First-principles data

With r2SCAN, we obtain for Ti3Ni20B6 (space group Fm-3m) a ΔE_f of -0.43 eV/atom.